Within HSE06 (partly with r2SCAN force constants) + T-matrix and Boltzmann transport, As substituting for O in rhombohedral indium gallium zinc oxide (ZnInGaO4) [R3m] (direction-averaged, ordered crystal model, O site in a 1 Ga/3 Zn coordination shell, defect charge q = -1, N_def = 1×10^20 cm^-3, phonon-electron scattering omitted) (remark: the same calculation in r2SCAN missed its lab check on dopants that give free carriers; the change in the bonds probably reaches beyond the atoms calculated; the real, disordered material conducts heat much less well) is found to have a lattice thermal conductivity at 300 K (with only the defect's mass change) of 22.9 W/(m K).
Within rev-vdW-DF2, the band of the O-H stretch of weakly hydrogen-bonded OH bonded to two Al (the higher in wavenumber of 2 such; one mode per cell) at the reacting site before the step O-SiMe3* + AlMe3 → O-AlMe2* + SiMe4 (earlier: SiMe3(NMe2) binds at O-H and loses NMe2 as HNMe2) on hydroxylated α-Al2O3(0001) (15.3 bridging OH/nm²) (simulation cell of 1.4 nm²) is found to have a mean length of the stretching bonds of 0.966 Å.
Within r2SCAN-D4//ωB97X-D3(BJ), the product complex of the gas-phase ligand exchange Ru(Me-amd)2(CO)2 + SiH(CH3)3 → RuH(Me-amd)(CO)2 + Si(CH3)3(N(C(CH3)(NCH3))(CH3)) (singlet; Me-amd: N,N'-dimethylacetamidinate) (remark: not checked against measurements) is found to have an enthalpy at 298 K relative to the separated reactants of -60.1 kJ/mol.
Within HSE06 on r2SCAN+rVV10 geometries, ZnO in the flat-layer P6_3/mmc-type hexagonal structure (planarity imposed), cation sites 4.17% occupied by Hf and 4.17% vacant for charge neutrality (0 GPa, Zn44Hf2O48 quasirandom supercell, single configuration) (remark: not checked against measurements) is found to have an energy relative to the wurtzite phase of 88.5 meV per formula unit.